Computed values

Compound	Symmetry	Theory	Result
LaPd2SiH	Cmcm	r²SCAN	NN Pd–H separation 1.89 Å; NN Pd–Si separation 2.52 Å; NN La–H separation 2.77 Å
AmY$_{3}$S$_{6}$	No. 11	r²SCAN	heat of formation -2.29 eV/atom
YAgCr2O8	I-4m2	r²SCAN	heat of formation -2.10 eV/atom
C2H8INS	P21/c	r2SCAN+rVV10 shifted to the HSE06 gap	long-wavelength index of refraction 1.78; optical permittivity ε$_{opt}$ 3.18; refractive index n (λ = 589 nm) 1.82; optical anisotropy Δn in the long-wavelength limit 0.067; Δn at 589 nm 0.071; Abbe no. 31
Ni$_{7}$YO$_{12}$	No. 204	r2SCAN+U	PDOS(E$_{F}$) of yttrium 4d orbitals per eV per atom of Y 0.014; PDOS(E$_{F}$) of nickel 3d orbitals per eV per atom of Ni 0.15; PDOS(E$_{F}$) of oxygen 2p orbitals per eV per atom of O 0.16
Al$_{3}$Pd$_{4}$Ti	No. 166	r²SCAN	CIELAB lightness 79; colour parameter a* 3; CIE b* 11; C*$_{ab}$ 11
Ru$_{12}$Hf$_{2}$P$_{7}$	No. 174	r²SCAN	modulus of rigidity 117 GPa; tensile modulus 307 GPa; ν 0.30; density 10.3 g/cc; K 259 GPa; universal elastic anisotropy (A$_{U}$) 0.22
NiRu5Ga6	Immm	r²SCAN	maximum ρλ over the transport axes 12.8 ×10⁻¹⁶ Ω m²